Within DFT-r2SCAN, the Hf₈ON₂(11-1) surface (space group C2/m, no. 12) is found to have a work function φ of 3.46 eV.
Within DFT-r2SCAN, the ZnHf₃O(010) surface (space group Cmcm, no. 63) is found to have a work function φ of 3.61 eV.
the TcZr(211) surface (space group Pm-3m, no. 221) was studied in DFT-r2SCAN, where its work function φ equals 3.72 eV.
the Ga₃PtRu₂(100) surface (space group Cmmm, no. 65) was studied in DFT-r2SCAN, where its work function φ equals 4.85 eV.